First-principles data

VNiSi (F-43m, no. 216), (110) face, 9.6 Å slab by PBE (remark: doubtful: it includes the strain energy of another functional's geometry) → surface energy per unit area 2.07 J m⁻²
ordered Ga0.75Al0.25N (C2/m, no. 12) by PBE → lattice constant a 9.899 angstrom, cell length b 2.984 angstrom, cell parameter along the c axis 5.172 angstrom, calculated density 6.451 g/cc, mean NN distance 2.089 angstrom, β (conventional cell) 99.99 °
SeS2 (C2) by HSE06 → calculated band gap E_g 2.23 eV
Bi2Sb2STeSe4 (Pm), sheet, 1 layer by LDA → calculated band gap E_g 0.75 eV